DFT results

[DFT (r2SCAN)] Sr3O2 in I4/mmm: calculated band gap = 0.0 eV
[hybrid DFT (HSE06)] Mg5Be7As8 in P-42m: calculated band gap = 1.6 eV
[DFT (r2SCAN)] Y2Zn2TaN5 in C2/m: calculated band gap = 0.7 eV
[hybrid DFT (HSE06)] KMoO2 in R-3m: calculated band gap = 3.0 eV
[GW (G0W0@HSE06)] AgBiF4 in I41/amd: calculated band gap = 6.5 eV
[DD-r2SCANH] AlPO4 in I41/amd: calculated band gap = 9.6 eV; vs measured: AlPO4 (phase not stated): optical gap 8.1 eV
[DFT (r2SCAN)] Cr2GaGe in I4/mmm: calculated band gap = 0.0 eV
[DFT (r2SCAN)] BaSO4 in P6222: calculated band gap = 6.0 eV
[DFT (r2SCAN)] Zn3InN3 in P2/m: calculated band gap = 0.0 eV
[r2SCAN+U] Ti2Ge2O5 in Pmm2: calculated band gap = 0.0 eV
[hybrid DFT (HSE06)] Ba2Zn11Mn2As2Te6Se6 in P2221: calculated band gap = 1.4 eV
[r2SCAN+U] MgMn2MoO6 in P21: calculated band gap = 0.7 eV
[r2SCAN+U] MgNiO(BO3) in Pnma: calculated band gap = 0.5 eV
[HSE06+D3] C2N2S in Pbca: calculated band gap = 5.5 eV
[hybrid DFT (HSE06)] K2Ru2O3(PO4)2 in R32: calculated band gap = 2.2 eV
[hybrid DFT (HSE06)] Li2CoP4O12 in P2/c: calculated band gap = 5.0 eV